Calculated properties

Compound, Space group, Functional, Remark, Hole mass (harmonic mean over directions) [m_e], expt.
rhombohedral LuInScAlO₆, No. 146, BLYP, doubtful, 1.974, -
triclinic Be₁₀ZnCdO₁₂, No. 1, PBE+D3(BJ), doubtful, 1.764, -
beta-indium monoselenide, No. 194, PBEsol+D3, doubtful: the gap is so narrow that the bands may be inverted, 0.086, "InSe (γ, R3m): hole mass 0.17 m_e (along c, photoluminescence)"
NaAlAsI, Fmmm, DFT (LDA), -, 0.919, -